Within r2SCAN meta-GGA, a substitutional Al impurity at the Mg site (Al_Mg) in rutile F2Mg (P4_2/mnm) (remark: this charge state isn't settled) is found to have a distance from the Al atom to its nearest neighbour, F (charge 0) of 1.89 Å and a displacement of the Al atom from the lattice site (charge 0) of 0.06 Å.
Al on Ca's site in CaF2 (Fm-3m) was studied in r2SCAN meta-GGA, where its distance from the Al atom to its nearest neighbour, F (charge +1) equals 1.75 Å and its displacement of the Al atom from the lattice site (charge +1) equals 0.07 Å.